Simulation summary

When a pair made of a S substitutional on N and a Zr substitutional on Al in AlN (charge 0, spin 1, about C3v symmetry, nucleus: S with 3 Al at 2.19 Å and 1 Zr at 2.43 Å, part of the defect, 2.43 Å from the atom with the most spin) is calculated with DD-PBE0 on HSE06 geometries, the quadrupole coupling eQVzz/h of ³³S is 3.65 MHz and the net spin on the atom (in its Voronoi cell) is 0.141 electrons.